Calculated properties

Within RPBE//rev-vdW-DF2, the reaction Co(acac)* + H* → Co* + Hacac* on Co/Si-terminated CoSi(100) (Hacac: acetylacetone (enol), acac: acetylacetonate) (remark: this method puts whole depositions too far uphill) is found to have a reaction energy (each species adsorbed separately) of 0.65 eV.
Within PBE0-D3(BJ) on r²SCAN+rVV10 geometries, the reaction Si-O + HF → Si-F + H-O of one molecule with one Si-O bond in amorphous SiO2 of ordinary density, built by bond switching (mean over 3 typical bonds) (remark: the same calculation in r2SCAN+rVV10 missed its lab check on reaction energies; the glass is a bond-switching model) is found to have a reaction energy (from the free gas and the empty glass, negative if favourable) of 0.22 eV.
Within rev-vdW-DF2, the reaction CH2CHCH2* + O* → CH2CHCH* + OH* on the Ru(0001) surface (remark: not checked against measurements) is found to have a reaction energy (each species adsorbed separately) of 0.41 eV.
Within r²SCAN+rVV10//rev-vdW-DF2, isomerization of the cyclic adsorbate cyclo[CH(O)CHCHCHCH]* to ring-opened CHCHCHCHCHO* on Rh(111) (remark: not checked against measurements; the slab's lower magnetic state isn't used) is found to have a reaction energy (each species adsorbed separately) of -0.53 eV.
the reaction MoCp(CO)2(NO)* + H* → Mo(CO)2(NO)* + CpH* on Mo(321) was studied in optB88-vdW//rev-vdW-DF2 (remark: this method puts whole depositions too far uphill), where its reaction energy (each species adsorbed separately) equals 0.45 eV.
the MoOCl4* + H* -> MoOCl3* + HCl* step on the Si-terminated Mo3Si(110) slab was studied in rev-vdW-DF2 (remark: this method puts whole depositions too far uphill), where its reaction energy (each species adsorbed separately) equals 0.41 eV.
Within r²SCAN+rVV10//rev-vdW-DF2, MoO(OH)Br2_ads + H_ads → MoOBr2_ads + H2O_ads on Mo2N(001) (β phase, Mo/N-terminated) (remark: this method puts whole depositions too far uphill) is found to have a reaction energy (each species adsorbed separately) of 1.62 eV.
Within RPBE//rev-vdW-DF2, the elementary step AlH3F* → AlH3* + F* at the Al/Ir-terminated (110) surface of IrAl (remark: this method puts whole depositions too far uphill; a bond is so stretched that an adsorbate may be little more than its pieces) is found to have a reaction energy (each species adsorbed separately) of 1.07 eV.